Simulation summary

We ran r²SCAN ΔSCF on r²SCAN+rVV10 geometries on a C atom (in C6H15InN; bonded to 2 H, N and C) of reacted (3-dimethylaminopropyl)dimethylindium (split into C6H15InN (on Cu) and CH3 (on Cu)) on Cu(111) (clean surface) (coverage 1.14 per nm²) (remark: its lab check passed, but had no case like this; other products may be lower) and found that its C 1s BE (vs. EF, one-point calibration to experiment) is 285.71 eV.